Simulation summary

Crystal  Symmetry  Functional  Result
Pb8O5(PO4)2  C2/m  r2SCAN with spin–orbit coupling  valence-band spin-splitting energy 0.00 meV; valence-band spin-splitting coefficient α 0.00 eV Å; SOC-induced conduction-band spin splitting 0.00 meV; spin-splitting parameter α of the conduction band 0.00 eV Å
(CH3NH3)2AgInBr6  P-3  r2SCAN with spin–orbit coupling  valence-band spin-splitting energy 0.00 meV; valence-band spin-splitting coefficient α 0.00 eV Å; SOC-induced conduction-band spin splitting 0.00 meV; spin-splitting parameter α of the conduction band 0.00 eV Å
triclinic C₃H₆LiO₇P  P1̄, No. 2  r2SCAN with spin–orbit coupling  valence-band spin-splitting energy 0.00 meV; valence-band spin-splitting coefficient α 0.00 eV Å; SOC-induced conduction-band spin splitting 0.00 meV; spin-splitting parameter α of the conduction band 0.00 eV Å
monoclinic VK₃O₂S₂  P2₁/c, No. 14  r2SCAN with spin–orbit coupling  valence-band spin-splitting energy 0.00 meV; valence-band spin-splitting coefficient α 0.00 eV Å; SOC-induced conduction-band spin splitting 0.00 meV; spin-splitting parameter α of the conduction band 0.00 eV Å
orthorhombic Nb₂MgO₄  Pbcm, No. 57  r2SCAN with spin–orbit coupling  valence-band spin-splitting energy 0.00 meV; valence-band spin-splitting coefficient α 0.00 eV Å; SOC-induced conduction-band spin splitting 0.00 meV; spin-splitting parameter α of the conduction band 0.00 eV Å
RbLiZnO2  I-4m2  r2SCAN with spin–orbit coupling  valence-band spin-splitting energy 5 meV; SOC-induced conduction-band spin splitting 0.00 meV
tetragonal BeCaF₄  I4₁/amd, No. 141  r2SCAN with spin–orbit coupling  valence-band spin-splitting energy 0.00 meV; valence-band spin-splitting coefficient α 0.00 eV Å; SOC-induced conduction-band spin splitting 0.00 meV; spin-splitting parameter α of the conduction band 0.00 eV Å
monoclinic AuRbCsAs  P2₁/m, No. 11  r2SCAN with spin–orbit coupling  valence-band spin-splitting energy 0.00 meV; valence-band spin-splitting coefficient α 0.00 eV Å; SOC-induced conduction-band spin splitting 0.00 meV; spin-splitting parameter α of the conduction band 0.00 eV Å
Cd2(CN2)F2  C2/m  r2SCAN with spin–orbit coupling  valence-band spin-splitting energy 0.00 meV; valence-band spin-splitting coefficient α 0.00 eV Å; SOC-induced conduction-band spin splitting 0.00 meV; spin-splitting parameter α of the conduction band 0.00 eV Å
monoclinic V₂LaRb₃O₈  P2₁/m, No. 11  r2SCAN with spin–orbit coupling  valence-band spin-splitting energy 0.00 meV; valence-band spin-splitting coefficient α 0.00 eV Å; SOC-induced conduction-band spin splitting 0.00 meV; spin-splitting parameter α of the conduction band 0.00 eV Å
monoclinic Ce₂LiRb₃S₆  C2/m, No. 12  r2SCAN with spin–orbit coupling  valence-band spin-splitting energy 0.00 meV; valence-band spin-splitting coefficient α 0.00 eV Å; SOC-induced conduction-band spin splitting 0.00 meV; spin-splitting parameter α of the conduction band 0.00 eV Å
monoclinic K₃NpO₆  P2₁/c, No. 14  r2SCAN with spin–orbit coupling  valence-band spin-splitting energy 0.00 meV; valence-band spin-splitting coefficient α 0.00 eV Å; SOC-induced conduction-band spin splitting 0.00 meV; spin-splitting parameter α of the conduction band 0.00 eV Å
rhombohedral Sb₂S₃  R3̄m, No. 166  r2SCAN with spin–orbit coupling  valence-band spin-splitting energy 0.00 meV; valence-band spin-splitting coefficient α 0.00 eV Å; SOC-induced conduction-band spin splitting 0.00 meV; spin-splitting parameter α of the conduction band 0.00 eV Å
orthorhombic ZrCs₂Sb₂  Ibam, No. 72  r2SCAN with spin–orbit coupling  valence-band spin-splitting energy 0.00 meV; valence-band spin-splitting coefficient α 0.00 eV Å; SOC-induced conduction-band spin splitting 0.00 meV; spin-splitting parameter α of the conduction band 0.00 eV Å
cubic ScTlCs₂F₆  Fm3̄m, No. 225  r2SCAN with spin–orbit coupling  valence-band spin-splitting energy 0.00 meV; valence-band spin-splitting coefficient α 0.00 eV Å; SOC-induced conduction-band spin splitting 0.00 meV; spin-splitting parameter α of the conduction band 0.00 eV Å
hexagonal BaH₆F₈  P6̄2c, No. 190  r2SCAN with spin–orbit coupling  valence-band spin-splitting energy 0.00 meV; SOC-induced conduction-band spin splitting 0.00 meV